aluminum nitride, defect pair of a Hf atom occupying an Al lattice site and a N-site vacancy, charge +1, spin 1/2, about Cs symmetry, nucleus: N with 4 Al at 1.86 to 1.91 Å, 4.23 Å from the atom with the most spin, mean of 2 alike
functional: DD-PBE0 on HSE06 geometries
¹⁴N isotropic hyperfine coupling constant: 2.18 MHz
dipolar hyperfine coupling T of ¹⁴N (A∥ = A_iso + 2T): 0.47 MHz
¹⁴N nuclear quadrupole coupling constant: 0.28 MHz
Voronoi spin population of the atom: 0.008 electrons